rhombohedral AcBiCd2O6 (R3, no. 146) ((0001) in-plane biaxial strain of -2.4%) was studied in HSE06, where its calculated band gap equals 2.36 eV.
Within MS0, La4ZnCdAs8 (I-42m) is found to have a calculated band gap of 0.00 eV.
Within PBEsol, orthorhombic HfO8Zr3 (Pmm2, no. 25) is found to have a calculated band gap of 4.09 eV.
Within HSE06, trigonal Hg5Se4Te (P3m1, no. 156) (under uniaxial strain of -1.5% in the [0001] direction, other dimensions fixed) is found to have a calculated band gap of 0.00 eV.
Within vdW-DF-cx, GeSnO3 (R3m) is found to have a calculated band gap of 0.69 eV.
monoclinic C2HfN2Nb2Ta (C2/m, no. 12) was studied in HSE06, where its calculated band gap equals 0.00 eV.
Within HSE06+D3, monoclinic Ge2H4O2SSe (Pc, no. 7) is found to have a calculated band gap of 3.20 eV.
monoclinic GePt2Ru2Si3 (Pm, no. 6) was studied in LAK (remark: doubtful: the gap is so narrow that the bands may be crossed or inverted), where its calculated band gap equals 0.08 eV.
cubic BiRhSe (P213, no. 198) was studied in sX-LDA, where its calculated band gap equals 0.47 eV.
orthorhombic Al2Ga3InN6 (C222, no. 21) was studied in HSE06, where its calculated band gap equals 3.02 eV.
orthorhombic CP2Si (Pmn21, no. 31) was studied in r²SCAN (remark: doubtful: the gap is so narrow that the bands may be crossed or inverted), where its calculated band gap equals 0.04 eV.
Within DD-r2SCANH, NaLi3O4 (P-1) (P-1 order with 56% unlike pairs) (remark: doubtful: the cells may differ in a second way, such as a distortion that only some of them made, so their differences needn't come from the stated change) is found to have a calculated band gap of 6.91 eV.
Within HSE06, pseudobrookite O5Sc2Ti ((001) in-plane biaxial strain of +2.4%) is found to have a calculated band gap of 4.79 eV.
Pb2SO (Pmma) was studied in HSE06, where its calculated band gap equals 0.00 eV.
tetragonal La2P (I4/mmm, no. 139) was studied in r²SCAN, where its calculated band gap equals 0.00 eV.
tetragonal Cd5Hg2S7 (I-4m2, no. 119) (lattice fixed to that of Hg2Zn5S7) was studied in optB88-vdW, where its calculated band gap equals 0.72 eV.
monoclinic BiIn5S2Te7 (Cm, no. 8) was studied in HSE06+D3(BJ), where its calculated band gap equals 0.54 eV.
Within GLLB-SC, chalcopyrite CuGaS2 (I-42d, no. 122) is found to have a calculated band gap of 2.21 eV. In experiments on it, the band gap is 2.4 eV.
tetragonal Ir2Si2Sr (I4/mmm, no. 139) (uniaxial strain ε = -1.5% along [100]) was studied in HSE06, where its calculated band gap equals 0.00 eV.
Within DD-RSH-CAM, monoclinic O2Sn (P21, no. 4) is found to have a calculated band gap of 5.67 eV. As measured, O2Sn (phase not stated) has a band gap of 3.6 eV (bulk, approximate).
tetragonal Ca2Ge3InIr4 (P-4m2, no. 115) (uniaxial strain ε = -1.2% along [001]) was studied in HISS, where its calculated band gap equals 0.00 eV.
Within MN12-SX, 2H-CuAlO2 (P63/mmc) (+2.25% shear strain between [1-100] and [0001]) is found to have a calculated band gap of 3.67 eV.
Within SCAN, orthorhombic CdCsLuSe3 (Cmcm, no. 63) is found to have a calculated band gap of 2.62 eV.
Within HSEsol, trigonal As4CaMg5 (P-3m1, no. 164) is found to have a calculated band gap of 1.61 eV.